Q: What does r2SCAN+rVV10 give for C16H16N4O6S2 (P-1, no. 2)?
A: The electron effective mass for density of states calculations is 6.5 m0, the effective density of states at the conduction band edge at room temperature is 4.1e+20 cm^-3, the splitting between the lowest and second-lowest conduction bands is 0.99 eV, the hole effective mass m_h* is 2.8 m0, the m_h* (DOS) is 3.9 m0 and the N_v at room temperature is 1.9e+20 cm^-3.

Q: What does r²SCAN give for Zr3Eu5S12 (P-62m, no. 189)?
A: The worst-axis ρ_0λ is 216 ×10⁻¹⁶ Ω m² and the spin polarisation of the current is 100 %.

Task: estimate the r2SCAN+rVV10 result for MoTa4Se10 (R3m, no. 160).
Answer: volume 21.9 Å^3/atom

Q: What does r2SCAN+U give for MoW2AlO8 (P2/c, no. 13)?
A: The electric field gradient V_zz at Al is -2.15 ×10²¹ V/m², the quadrupole asymmetry parameter for aluminum is 0.60, the absolute value of eQV_zz/h at the aluminum nucleus is 7.62 MHz, the frequency of the uppermost Al NQR line is 2.15 MHz, the electric field gradient V_zz at W is 5.33 ×10²¹ V/m² and the quadrupole asymmetry parameter for tungsten is 0.51.